Crystal; Theory; Remark; Result
gas-phase reaction Hf(iBu)4 → Hf(iBu)3 + iBu; PBE0-D3(BJ); -; "Hf-C internuclear distance to the outgoing ligand in the undissociated reactant 2.210 Å; total Wiberg-Mayer bond order to the dissociating ligand 0.85; compliance-based force constant of the bond that breaks 181 N/m; QTAIM charge of the leaving ligand in the reactant -0.56 e; electronic dissociation energy with fragments kept at their geometries in the reactant 378 kJ/mol"
gas-phase reaction HfCl4(C2H4) → HfCl4 + C2H4; PBE0-D3(BJ); -; "Hf-C internuclear distance to the outgoing ligand in the undissociated reactant 3.095 Å; total Wiberg-Mayer bond order to the dissociating ligand 0.17; QTAIM charge of the leaving ligand in the reactant 0.04 e; electronic dissociation energy with fragments kept at their geometries in the reactant 46 kJ/mol"
gas-phase reaction Hf(CF3)(OMe)3 → Hf(OMe)3 + CF3; PBE0-D3(BJ); -; "Hf-C internuclear distance to the outgoing ligand in the undissociated reactant 2.308 Å; total Wiberg-Mayer bond order to the dissociating ligand 0.68; compliance-based force constant of the bond that breaks 168 N/m; QTAIM charge of the leaving ligand in the reactant -0.67 e; electronic dissociation energy with fragments kept at their geometries in the reactant 364 kJ/mol"
gas-phase reaction HfMe → Hf + Me; PBE0-D3(BJ); spin-orbit coupling is treated only roughly; "Hf-C internuclear distance to the outgoing ligand in the undissociated reactant 2.134 Å; total Wiberg-Mayer bond order to the dissociating ligand 1.01; compliance-based force constant of the bond that breaks 220 N/m; QTAIM charge of the leaving ligand in the reactant -0.55 e; electronic dissociation energy with fragments kept at their geometries in the reactant 319 kJ/mol"
gas-phase reaction Hf(CF3)(NMe2)3 → Hf(NMe2)3 + CF3; PBE0-D3(BJ); -; "Hf-C internuclear distance to the outgoing ligand in the undissociated reactant 2.320 Å; total Wiberg-Mayer bond order to the dissociating ligand 0.65; compliance-based force constant of the bond that breaks 158 N/m; QTAIM charge of the leaving ligand in the reactant -0.71 e; electronic dissociation energy with fragments kept at their geometries in the reactant 388 kJ/mol"
gas-phase reaction HfMeCl3 → HfCl3 + Me; PBE0-D3(BJ); -; "Hf-C internuclear distance to the outgoing ligand in the undissociated reactant 2.162 Å; total Wiberg-Mayer bond order to the dissociating ligand 0.93; compliance-based force constant of the bond that breaks 221 N/m; QTAIM charge of the leaving ligand in the reactant -0.49 e; electronic dissociation energy with fragments kept at their geometries in the reactant 379 kJ/mol"
gas-phase reaction HfEt4 → HfEt3 + Et; PBE0-D3(BJ); -; "Hf-C internuclear distance to the outgoing ligand in the undissociated reactant 2.208 Å; total Wiberg-Mayer bond order to the dissociating ligand 0.85; compliance-based force constant of the bond that breaks 187 N/m; QTAIM charge of the leaving ligand in the reactant -0.56 e; electronic dissociation energy with fragments kept at their geometries in the reactant 362 kJ/mol"
the gas-phase reaction Hf(CF3)Cl3 → HfCl3 + CF3; PBE0-D3(BJ); -; "Hf-C internuclear distance to the outgoing ligand in the undissociated reactant 2.272 Å; total Wiberg-Mayer bond order to the dissociating ligand 0.73; compliance-based force constant of the bond that breaks 186 N/m; QTAIM charge of the leaving ligand in the reactant -0.60 e; electronic dissociation energy with fragments kept at their geometries in the reactant 325 kJ/mol"
gas-phase reaction Hf(MeCp)2Me(OMe) → Hf(MeCp)2(OMe) + Me; PBE0-D3(BJ); -; "Hf-C internuclear distance to the outgoing ligand in the undissociated reactant 2.260 Å; total Wiberg-Mayer bond order to the dissociating ligand 0.82; compliance-based force constant of the bond that breaks 170 N/m; QTAIM charge of the leaving ligand in the reactant -0.57 e; electronic dissociation energy with fragments kept at their geometries in the reactant 345 kJ/mol"